Simulation summary

At the PBEsol on rescaled r2SCAN geometries level, an unsupported 2.34-nm-thick nanosheet with (001) faces, made of TaAs [I41md] (16 atomic layers, unlike faces with the top one Ta-terminated, 300 K, current along the more conductive in-plane <100> axis) (remark: not checked against measurements; a lower magnetic state may have been missed; the relaxation wasn't fully converged) shows a ballistic Landauer conductance per unit width at μ − E_F = -0.2 eV of 11.3 G₀/nm, a ballistic Landauer conductance per unit width at μ − E_F = -0.1 eV of 10.7 G₀/nm, a ballistic Landauer conductance per unit width at μ − E_F = +0.1 eV of 6.88 G₀/nm and a ballistic Landauer conductance per unit width at μ − E_F = +0.2 eV of 6.01 G₀/nm. At the r2SCAN level, an unsupported 1.3-nm-thick nanosheet with (110) faces, made of Al3Sc [Pm-3m] (9 atomic layers, both faces Al-terminated, with 4.2 Cl atoms/nm² adsorbed in an ordered layer on the top face, 300 K, current along [001]) (remark: not checked against measurements) shows a Sharvin conductance per unit width of 9.10 G₀/nm, a ballistic conductance per unit cross-sectional area of 0.542 ×10¹⁵ S/m², a ballistic conductance per unit area relative to bulk of 0.934, a fraction of bulk conductivity at the same constant scattering time of 0.634 and a fraction of the adsorbate-free film's ballistic conductance along the same lattice direction of 0.874. According to r2SCAN, an unsupported 1.44-nm-thick nanosheet with (110) faces, made of RuSi [Pm-3m] (7 atomic layers, 300 K, current along [001]) (remark: not checked against measurements) has a ballistic Landauer conductance per unit width at μ − E_F = -0.2 eV of 12.8 G₀/nm, a ballistic Landauer conductance per unit width at μ − E_F = -0.1 eV of 13.0 G₀/nm, a ballistic Landauer conductance per unit width at μ − E_F = +0.1 eV of 12.2 G₀/nm and a ballistic Landauer conductance per unit width at μ − E_F = +0.2 eV of 11.7 G₀/nm. According to r2SCAN, an unsupported 0.83-nm-thick nanosheet with (110) faces, made of OsSi [Pm-3m] (4 atomic layers, 300 K, current along [1-10]) (remark: not checked against measurements) has a Sharvin conductance per unit width of 6.65 G₀/nm, a ballistic conductance per unit cross-sectional area of 0.619 ×10¹⁵ S/m², a ballistic conductance per unit area relative to bulk of 1.36 and a fraction of bulk conductivity at the same constant scattering time of 0.801. According to PBEsol on rescaled r2SCAN geometries, an unsupported 4.01-nm-thick nanosheet with (110) faces, made of RuAl [Pm-3m] (19 atomic layers, 300 K, current along [001]) (remark: not checked against measurements; a slightly lower magnetic state may exist) has a Sharvin conductance per unit width of 63.3 G₀/nm, a ballistic conductance per unit cross-sectional area of 1.23 ×10¹⁵ S/m², a ballistic conductance per unit area relative to bulk of 0.958 and a fraction of bulk conductivity at the same constant scattering time of 0.824. At the RPBE on rescaled r2SCAN geometries level, a free-standing 1.19 nm thick (111) film of Au [Fm-3m] (5 atomic layers, with 6.8 O atoms/nm² adsorbed in an ordered layer on the top face, 300 K, current along [1-21]) (remark: not checked against measurements; partly reconstructed from the ideal cut) shows a Sharvin conductance per unit width of 9.35 G₀/nm, a ballistic conductance per unit cross-sectional area of 0.597 ×10¹⁵ S/m², a ballistic conductance per unit area relative to bulk of 0.715, a fraction of bulk conductivity at the same constant scattering time of 0.554 and a fraction of the adsorbate-free film's ballistic conductance along the same lattice direction of 0.713. At the PBEsol level, an unsupported 1.13-nm-thick nanosheet with (111) faces, made of Pt [Fm-3m] (5 atomic layers, with 7.5 N atoms/nm² adsorbed in an ordered layer on the top face, 300 K, current along [10-1]) (remark: not checked against measurements; the adsorbed layer is unstable against desorbing as molecules) shows a Sharvin conductance per unit width of 18.4 G₀/nm, a ballistic conductance per unit cross-sectional area of 1.26 ×10¹⁵ S/m², a ballistic conductance per unit area relative to bulk of 0.589, a fraction of bulk conductivity at the same constant scattering time of 0.383 and a fraction of the adsorbate-free film's ballistic conductance along the same lattice direction of 0.647. At the PBEsol on rescaled r2SCAN geometries level, a free-standing 0.95 nm thick (110) film of ScAl [Pm-3m] (4 atomic layers, 300 K, current along [001]) (remark: not checked against measurements) shows a Sharvin conductance per unit width of 5.27 G₀/nm, a ballistic conductance per unit cross-sectional area of 0.431 ×10¹⁵ S/m², a ballistic conductance per unit area relative to bulk of 1.16 and a fraction of bulk conductivity at the same constant scattering time of 0.920. According to r2SCAN, an unsupported 0.71-nm-thick nanosheet with (0001) faces, made of WC [P-6m2] (5 atomic layers, both faces W-terminated, with 6.8 H atoms/nm² adsorbed in an ordered layer on the top face, 300 K, current along [1-100]) (remark: not checked against measurements) has a ballistic Landauer conductance per unit width at μ − E_F = -0.2 eV of 5.08 G₀/nm, a ballistic Landauer conductance per unit width at μ − E_F = -0.1 eV of 5.79 G₀/nm, a ballistic Landauer conductance per unit width at μ − E_F = +0.1 eV of 5.83 G₀/nm and a ballistic Landauer conductance per unit width at μ − E_F = +0.2 eV of 5.28 G₀/nm. At the r2SCAN level, an unsupported 2.88-nm-thick nanosheet with (101) faces, made of Al3Ti [I4/mmm] (D022 structure, 33 atomic layers, both faces Al-terminated and cut 0.87 Å above the next Al layer, 300 K, current along [010]) (remark: not checked against measurements) shows a Sharvin conductance per unit width of 16.5 G₀/nm, a ballistic conductance per unit cross-sectional area of 0.445 ×10¹⁵ S/m², a ballistic conductance per unit area relative to bulk of 0.808 and a fraction of bulk conductivity at the same constant scattering time of 0.677. At the RPBE on rescaled r2SCAN geometries level, an unsupported 0.79-nm-thick nanosheet with (001) faces, made of W2N [I41/amd] (12 atomic layers, both faces W-terminated and cut 0.14 Å above the next N layer, 300 K, current along the more conductive in-plane <100> axis) (remark: not checked against measurements) shows a Sharvin conductance per unit width of 7.89 G₀/nm, a ballistic conductance per unit cross-sectional area of 0.771 ×10¹⁵ S/m², a ballistic conductance per unit area relative to bulk of 0.873 and a fraction of bulk conductivity at the same constant scattering time of 0.947. At the PBEsol level, an unsupported 1.84-nm-thick nanosheet with (110) faces, made of Co [Fm-3m] (15 atomic layers, 300 K, current along [1-10]) (remark: not checked against measurements; a lower magnetic state may have been missed) shows a Sharvin conductance per unit width of 32.3 G₀/nm, a ballistic conductance per unit cross-sectional area of 1.36 ×10¹⁵ S/m², a ballistic conductance per unit area relative to bulk of 0.819, a fraction of bulk conductivity at the same constant scattering time of 0.783 and a percentage of ballistic conductance carried by majority-spin electrons of 38 %. According to RPBE on rescaled r2SCAN geometries, an unsupported 4.71-nm-thick nanosheet with (010) faces, made of ZrSi2 [Cmcm] (31 atomic layers, both faces Si-terminated and cut 2.14 Å above the next Zr layer, 300 K, current along [100]) (remark: not checked against measurements) has a Sharvin conductance per unit width of 19.9 G₀/nm, a ballistic conductance per unit cross-sectional area of 0.326 ×10¹⁵ S/m², a ballistic conductance per unit area relative to bulk of 0.956 and a fraction of bulk conductivity at the same constant scattering time of 0.797. At the RPBE on rescaled r2SCAN geometries level, an unsupported 1.34-nm-thick nanosheet with (001) faces, made of Cu3Al [Pmmn] (with the a axis shorter than b, 12 atomic layers, both faces Al/Cu-terminated and cut 0.77 Å above the next Cu layer, 300 K, current along [010]) (remark: not checked against measurements) shows a Sharvin conductance per unit width of 13.0 G₀/nm, a ballistic conductance per unit cross-sectional area of 0.731 ×10¹⁵ S/m², a ballistic conductance per unit area relative to bulk of 0.767 and a fraction of bulk conductivity at the same constant scattering time of 0.687. At the RPBE on rescaled r2SCAN geometries level, an unsupported 0.71-nm-thick nanosheet with (111) faces, made of Ag [Fm-3m] (3 atomic layers, with 6.9 F atoms/nm² adsorbed in an ordered layer on the top face, 300 K, current along [1-21]) (remark: not checked against measurements) shows a Sharvin conductance per unit width of 6.26 G₀/nm, a ballistic conductance per unit cross-sectional area of 0.665 ×10¹⁵ S/m², a ballistic conductance per unit area relative to bulk of 0.802, a fraction of bulk conductivity at the same constant scattering time of 0.640 and a fraction of the adsorbate-free film's ballistic conductance along the same lattice direction of 0.766. At the RPBE on rescaled r2SCAN geometries level, an unsupported 1.09-nm-thick nanosheet with (001) faces, made of HfSi2 [Cmcm] (6 atomic layers, 300 K, current along [100]) (remark: not checked against measurements) shows a Sharvin conductance per unit width of 5.01 G₀/nm, a ballistic conductance per unit cross-sectional area of 0.352 ×10¹⁵ S/m², a ballistic conductance per unit area relative to bulk of 0.929 and a fraction of bulk conductivity at the same constant scattering time of 0.811. At the r2SCAN level, an unsupported 1.14-nm-thick nanosheet with (001) faces, made of TaP [I41md] (8 atomic layers, unlike faces with the top one Ta-terminated, with 9 O atoms/nm² adsorbed in an ordered layer on the top face, 300 K, current along the less conductive in-plane <100> axis) (remark: not checked against measurements) shows a Sharvin conductance per unit width of 4.26 G₀/nm, a ballistic conductance per unit cross-sectional area of 0.290 ×10¹⁵ S/m², a ballistic conductance per unit area relative to bulk of 5.67 and a fraction of bulk conductivity at the same constant scattering time of 4.94. According to r2SCAN, a free-standing 1.84 nm thick (10-10) film of Cu2Al3 [P-3m1] (16 atomic layers, both faces Al-terminated, 300 K, current along [0001]) (remark: not checked against measurements) has a Sharvin conductance per unit width of 9.53 G₀/nm, a ballistic conductance per unit cross-sectional area of 0.400 ×10¹⁵ S/m², a ballistic conductance per unit area relative to bulk of 0.753 and a fraction of bulk conductivity at the same constant scattering time of 0.447. At the PBEsol on rescaled r2SCAN geometries level, an unsupported 1.22-nm-thick nanosheet with (100) faces, made of PtAl [P213] (10 atomic layers, both faces Al/Pt-terminated and cut 0.92 Å above the next Al/Pt layer, with 4.2 F atoms/nm² adsorbed in an ordered layer on the top face, 300 K, current along the less conductive in-plane <100> axis) (remark: not checked against measurements) shows a ballistic Landauer conductance per unit width at μ − E_F = -0.2 eV of 5.47 G₀/nm, a ballistic Landauer conductance per unit width at μ − E_F = -0.1 eV of 3.64 G₀/nm, a ballistic Landauer conductance per unit width at μ − E_F = +0.1 eV of 4.61 G₀/nm and a ballistic Landauer conductance per unit width at μ − E_F = +0.2 eV of 4.89 G₀/nm. According to r2SCAN, an unsupported 1.84-nm-thick nanosheet with (100) faces, made of NbP [I41md] (11 atomic layers, 300 K, current along [001]) (remark: not checked against measurements; magnetic here, unlike the bulk, perhaps spuriously; functionals differ widely on its moments; very sensitive to the Fermi level) has a ballistic Landauer conductance per unit width at μ − E_F = -0.2 eV of 1.93 G₀/nm, a ballistic Landauer conductance per unit width at μ − E_F = -0.1 eV of 2.48 G₀/nm, a ballistic Landauer conductance per unit width at μ − E_F = +0.1 eV of 1.58 G₀/nm and a ballistic Landauer conductance per unit width at μ − E_F = +0.2 eV of 2.11 G₀/nm. According to RPBE on rescaled r2SCAN geometries, an unsupported 0.48-nm-thick nanosheet with (110) faces, made of HfN [Fm-3m] (3 atomic layers, 300 K, current along [001]) (remark: not checked against measurements) has a Sharvin conductance per unit width of 3.43 G₀/nm, a ballistic conductance per unit cross-sectional area of 0.550 ×10¹⁵ S/m², a ballistic conductance per unit area relative to bulk of 0.528, a fraction of bulk conductivity at the same constant scattering time of 0.215 and a percentage of ballistic conductance carried by majority-spin electrons of 52 %. According to RPBE on rescaled r2SCAN geometries, a free-standing 1.06 nm thick (110) film of AuAl2 [Fm-3m] (5 atomic layers, 300 K, current along [1-10]) (remark: not checked against measurements) has a ballistic Landauer conductance per unit width at μ − E_F = -0.2 eV of 10.1 G₀/nm, a ballistic Landauer conductance per unit width at μ − E_F = -0.1 eV of 9.97 G₀/nm, a ballistic Landauer conductance per unit width at μ − E_F = +0.1 eV of 8.47 G₀/nm and a ballistic Landauer conductance per unit width at μ − E_F = +0.2 eV of 8.06 G₀/nm. At the r2SCAN level, a free-standing 1.94 nm thick (001) film of Al3Zr [I4/mmm] (D023 structure, 13 atomic layers, both faces Al-terminated and cut 2.14 Å above the next Al/Zr layer, 300 K, current along [010]) (remark: not checked against measurements) shows a Sharvin conductance per unit width of 12.4 G₀/nm, a ballistic conductance per unit cross-sectional area of 0.497 ×10¹⁵ S/m², a ballistic conductance per unit area relative to bulk of 1.14 and a fraction of bulk conductivity at the same constant scattering time of 1.03. At the PBEsol on rescaled r2SCAN geometries level, an unsupported 1.16-nm-thick nanosheet with (111) faces, made of TaC [Fm-3m] (9 atomic layers, both faces Ta-terminated, 300 K, current along [10-1]) (remark: not checked against measurements) shows a Sharvin conductance per unit width of 6.15 G₀/nm, a ballistic conductance per unit cross-sectional area of 0.413 ×10¹⁵ S/m², a ballistic conductance per unit area relative to bulk of 0.382 and a fraction of bulk conductivity at the same constant scattering time of 0.159.